r²SCAN gives Ti6SnBi in Pm-3 an imaginary dielectric function ε2 (interband only) at 3 eV of 13 and an imaginary dielectric function ε2 (interband only) at 5 eV of 7.8.
r2SCAN + spin-orbit coupling predicts that Li4SrAs2 in R-3m has a split-off energy Δso of 0.26 eV, an energy separation of the spin-split valence bands of 0.00 meV, a coefficient α of the SOC-induced valence-band spin splitting of 0.00 eV Å, a conduction-band spin splitting of 0.00 meV and a conduction-band spin-splitting constant α of 0.00 eV Å.
r²SCAN predicts that Pd6AuSn in C2/m has a rigidity modulus of 38.5 GPa, an E-modulus of 108 GPa, a Poisson's coefficient ν of 0.40, a mass per unit volume of 12.6 g/cm3, a bulk modulus B of 172 GPa and a universal anisotropy index A^U of 3.0.
In experiments on CsH (Fm-3m), the band gap is 4.4 eV (at zero pressure). HSE06 gives cesium hydride in Cmcm a calculated bandgap energy of 3.46 eV.